Calculated properties

According to r²SCAN, the bcc Mo Σ11[11̄0](332) symmetric tilt GB (remark: not checked against measurements) has a W_sep of 4.58 J/m2.
According to PBEsol, a junction of two fcc Cu(111) electrodes with 12 C atoms per nm² between them (listed from the bottom up, close-packed rows parallel, the two leads twinned) (remark: the same calculation in r2SCAN missed its lab check; an idealized interface; the parted faces rebuild; a lower structure may exist) has a work of separation at the weakest cut of 2.60 J/m2.
At the PBEsol level, an asymmetric Σ3 (778̄)//(1̄1̄4) tilt boundary about [11̄0] in BCC W (remark: not checked against measurements) shows a W_sep of 6.79 J/m2.